HSE06 run on monoclinic CsRbK4I6 (space group #12) finished: mean distance from the I site to its 6 nearest neighbours = 3.657 Å